formula, space group, system, functional, result
tetragonal ordered AlAs₀.₄Sb₀.₆, I4̄m2, +1.5% biaxial strain in the (001) plane, DFT-PBEsol, volume 27.0 Å³ per atom
monoclinic Al₂GaP₃, Cc, +3% biaxial strain in the (001) plane, AM05, computed smallest direct gap 1.536 eV
hexagonal WMoS₂Se₂, P6̄m2, -1% uniaxial strain along [1-100], PBE+D3(BJ), mean transverse strain 0.176 %
trigonal Cs₄WTeO₆, P3, +6.75% shear strain between [1-100] and [11-20], DFT (LDA), mean distance to the nearest neighbour 2.193 Å; shortest distance from O to its first shell of neighbours 1.774 Å; longest distance from O to its first shell of neighbours 1.873 Å